Within r2SCAN+rVV10, C4H6FKN2O6S [P-1, No. 2] is found to have a bandgap pressure coefficient αP of -23.3 meV/GPa, a calculated volume deformation potential of the band gap aV of 0.52 eV, a calculated hydrostatic deformation potential of the lowest direct gap (dE/d ln V) of 0.22 eV and a bulk modulus B of 22.1 GPa.